Calculated properties

1. P-4m2 phase of Si3Ge with 1.5×10²¹ phosphorus atoms per cubic centimeter filling 4.17% of the silicon lattice positions, ordered alloy, periodic array of neutral dopants, site beside 4 Si, at the undoped r2SCAN lattice, site symmetry -42m, no spin-orbit coupling: HSE06 on r²SCAN geometries (remark: not checked against measurements; another form is close in energy, and other methods may prefer it; the sampled k-points may miss some valleys) EF − EC (undoped host with the same number of electrons in jellium) 0.549 eV
2. Cu2O(100) with 5.6 bridging OH per nm² (a model of copper's native oxide), reaction O-H* + AlMe2(OiPr) → O-AlMe2* + iPrOH (AlMe2(OiPr) = isopropoxodimethylaluminium), 1.43 nm² cell, gas at 10 Pa: transition-state theory on HSE06-D3(BJ)//r²SCAN+rVV10 (remark: r2SCAN+rVV10 missed its lab check on sticking probabilities; includes a rearrangement of the surface) common logarithm of the net per-site reaction rate in s⁻¹ at 150 °C, competition from other reactions ignored 4.4, common logarithm of the net per-site reaction rate in s⁻¹ at 250 °C, competition from other reactions ignored 4.3, common logarithm of the net per-site reaction rate in s⁻¹ at 350 °C, competition from other reactions ignored 4.3, common logarithm of the net per-site reaction rate in s⁻¹ at 450 °C, competition from other reactions ignored 4.3
3. gas-phase reaction AlHMe2 + NH3 → AlHMe(NH2) + CH4: transition-state theory on CCSD(T)//PBE0-D3(BJ) (remark: not checked against measurements; the barrier from the reactants' complex may be much higher) log10 of the rate per molecule in s⁻¹ at a co-reactant partial pressure of 100 Pa and 200 °C 0.0, log10 of the rate per molecule in s⁻¹ at a co-reactant partial pressure of 100 Pa and 300 °C 0.5, log10 of the rate per molecule in s⁻¹ at a co-reactant partial pressure of 100 Pa and 400 °C 0.8
4. gas-phase dissociative electron attachment e⁻ + TaO(OMe)3 → Ta(OMe)3⁻ + O: ωB97M-V//ωB97X-D3(BJ) (remark: not checked against measurements) thermodynamic threshold (T = 0 K) 8.19 eV